| Compound | System | Functional | Remark | Gibbs energy of reaction at 25 °C [kJ/mol] |
|---|---|---|---|---|
| the aqueous reaction H2O + SiH(OSiH3)3 → Si(OH)(OSiH3)3 + H2 | undissociated molecules at 1 mol/L in pure water, no explicit solvent | LC-ωPBE-D3(BJ)/SMD//B3LYP-D4 | checked against only a few measurements | -81.6 |